DFT results

r2SCAN+rVV10 gives ordered HgSe0.5S0.5 [P3121] a calculated band gap of 1.27 eV. r2SCAN+rVV10 predicts that MgTeO4 [P2/c] has a calculated band gap of 2.51 eV. r2SCAN predicts that In12Ta(PF6)11F6 [P-3m1] has a calculated band gap of 4.52 eV. HSE06 gives AlTa2O6 [P42/mnm] a calculated band gap of 1.47 eV. G0W0 with spin-orbit coupling gives MgCdZn2Te4 [I-42m] a calculated band gap of 2.36 eV. DD-r2SCANH with spin-orbit coupling gives RbNbSBr4 [C2] a calculated band gap of 3.69 eV. HSE06 predicts that Mg8GaSb7F40 [P1] has a calculated band gap of 5.66 eV. HSE06+D3 predicts that ottemannite Sn2S3 [Pnma] has a calculated band gap of 1.05 eV. Experimentally, Sn2S3 (Pnma) has a band gap of 1.1 eV (single crystal, 300 K, indirect, XPS and IPES). HSE06 gives ordered MgSe0.5S0.5 [R3m] a calculated band gap of 3.77 eV. G0W0 with spin-orbit coupling predicts that Ba2HgI6 [P21/c] has a calculated band gap of 3.16 eV. r2SCANh gives CdAsP [I212121] a calculated band gap of 1.29 eV. r2SCAN+rVV10 gives pyrochlore In2Ge2O7 a calculated band gap of 2.07 eV. In experiments on In2Ge2O7 (C2/m), the band gap is 4.43 eV.